First-principles data

According to DFT (r2SCAN), RuCa3LiO6 [R-3c, no. 167] has a maximum local magnetic moment of 1.54 μ_B, a volume magnetization μ0M of 0.00 T and a ferromagnetic stabilization energy relative to the lowest competing magnetic order of -38 meV per magnetic atom.

According to DFT (r2SCAN), CeB2C [R-3m, no. 166] has a maximum local magnetic moment of 0.61 μ_B, a volume magnetization μ0M of 0.00 T, an absolute value of the spin polarization at EF of 0.0 % and a ferromagnetic stabilization energy relative to the lowest competing magnetic order of -10 meV per magnetic atom.

According to r2SCAN+U, Cr2Li9F15 [P-1, no. 2] (remark: the magnetic order is undecided) has a maximum local magnetic moment of 2.41 μ_B, a volume magnetization μ0M of 0.29 T and a ferromagnetic stabilization energy relative to the lowest competing magnetic order of 0.0 meV per magnetic atom.

At the DFT (r2SCAN) level, MgNpO4 [Cmmm] shows a maximum local magnetic moment of 0.93 μ_B, a volume magnetization μ0M of 0.00 T and a ferromagnetic stabilization energy relative to the lowest competing magnetic order of -7 meV per magnetic atom.

According to DFT (r2SCAN), Ti3LiO4 [Pm-3m, no. 221] has a maximum local magnetic moment of 0.72 μ_B, a volume magnetization μ0M of 0.09 T, an absolute value of the spin polarization at EF of 13 % and a ferromagnetic stabilization energy relative to the lowest competing magnetic order of -36 meV per magnetic atom.

At the DFT (r2SCAN) level, Zn2MnAs2 [P-3m1, no. 164] shows a maximum local magnetic moment of 4.41 μ_B, a volume magnetization μ0M of 0.00 T and a ferromagnetic stabilization energy relative to the lowest competing magnetic order of -31 meV per magnetic atom.

At the DFT (r2SCAN) level, NiCoTa2H3 [Cm, no. 8] shows a maximum local magnetic moment of 1.20 μ_B, a volume magnetization μ0M of 0.00 T, an absolute value of the spin polarization at EF of 0.0 % and a ferromagnetic stabilization energy relative to the lowest competing magnetic order of -9.7 meV per magnetic atom.

According to r2SCAN+U, CoLi2NaF6 [P1, no. 1] has a maximum local magnetic moment of 3.12 μ_B, a volume magnetization μ0M of 0.00 T and a ferromagnetic stabilization energy relative to the lowest competing magnetic order of -1.5 meV per magnetic atom.

According to r2SCAN+rVV10, CuCoSc2 [Fm-3m, no. 225] has a maximum local magnetic moment of 1.32 μ_B, a volume magnetization μ0M of 0.00 T, an absolute value of the spin polarization at EF of 0.0 % and a ferromagnetic stabilization energy relative to the lowest competing magnetic order of -8 meV per magnetic atom.

According to DFT (r2SCAN), AlAg2Ti2 [I4/mmm, no. 139] has a maximum local magnetic moment of 0.72 μ_B, a volume magnetization μ0M of 0.00 T, an absolute value of the spin polarization at EF of 0.0 % and a ferromagnetic stabilization energy relative to the lowest competing magnetic order of -6 meV per magnetic atom.

According to DFT (r2SCAN), CuTb2O4 [I4/mmm, no. 139] (remark: 4f moments left out) has a maximum local magnetic moment of 0.48 μ_B, a volume magnetization μ0M of 0.00 T and a ferromagnetic stabilization energy relative to the lowest competing magnetic order of -48 meV per magnetic atom.

At the DFT (r2SCAN) level, YMoGe [P4/nmm] shows a maximum local magnetic moment of 0.14 μ_B, a volume magnetization μ0M of 0.08 T, an absolute value of the spin polarization at EF of 54 % and a ferromagnetic stabilization energy relative to the lowest competing magnetic order of 30.4 meV per magnetic atom.